DFT results

CsCl-type rubidium iodide (Pm-3m) was studied in GGA-PBE, where its calculated smallest direct gap equals 3.567 eV. In experiments on RbI (Fm-3m), the band gap is 6.37 eV.
Within GGA-PBEsol, C1 Li2 Sr2 Te1 (Pmn2₁) is found to have a calculated band gap Eg of 0.59 eV.
Within PET-MAD-S 1.6+D3(BJ) (machine-learned potential), Mg1 O4 Zn3 (Amm2) (-2.4% uniaxial strain along [010]) is found to have a mean atomic volume of 11.6 Å3/atom.
BaSrTi₂O₆ (BST 50/50) (Pm) (at 6 GPa) was studied in GGA-PBEsol (remark: doubtful: the cell may not be fully relaxed), where its electron effective mass m* equals 0.58 m_e.
Within MACE-MPA-0 (machine-learned potential), Mn5Cu3 (I4/mmm) (remark: not the ground state) is found to have a polycrystalline shear modulus in the Voigt-Reuss-Hill approximation of 55.05 GPa, a modulus of elasticity (Hill average) of 142.3 GPa, a c11 of 192.2 GPa, a c12 of 37.39 GPa, a c13 of 106.1 GPa and a c33 of 155.6 GPa.
Within GGA-PBEsol, NbP (niobium monophosphide) (P-6m2) (-1.5% biaxial strain in the (10-10) plane) is found to have a lowest optical-branch frequency at the BZ center (negative for an imaginary mode) of 362.9 cm-1.
Al1 B2 N3 (P6₃mc) (+1% biaxial strain in the (0001) plane) was studied in DFT-LDA, where its strain energy Es equals 3.021 meV/atom and its mean in-plane stress (negative in compression) equals 6.883 GPa.
Ge1 Pt2 Si1 (Pmma) (-1% biaxial strain in the (001) plane) was studied in r²SCAN, where its mean atomic volume equals 15.1 Å3/atom.